DFT results

Within HSE, ordered Rb0.5K0.5N3 (No. 97) is found to have a bulk modulus of 19 GPa.
YScGa (No. 129) was studied in PET-MAD-S 1.6 (machine-learned potential), where its bulk modulus equals 69 GPa.